As₂Se₃ [C2/m] by r2SCAN+rVV10 → D_calc 5.31 g/cm3, E_hull (compound itself excluded from the hull) 14 meV per atom, cohesive energy 2.97 eV per atom [observed: As2Se3 (amorphous): density = 4.56 g/cm³; As2Se3 (phase not stated): cohesive energy = 2.93 eV per atom (heats of formation)]
CdFSbSr [P4/nmm] by r2SCAN → D_calc 5.96 g/cm3, E_hull (compound itself excluded from the hull) 28 meV per atom, cohesive energy 3.54 eV per atom
F₃LiNi [P1] by r2SCAN+rVV10 → D_calc 4.10 g/cm3, E_hull (compound itself excluded from the hull) 22 meV per atom, cohesive energy 4.46 eV per atom
AuS₂Tl [Pmmm] by r2SCAN+rVV10 → D_calc 7.89 g/cm3, cohesive energy 3.29 eV per atom, N(EF) 0.094 per eV per atom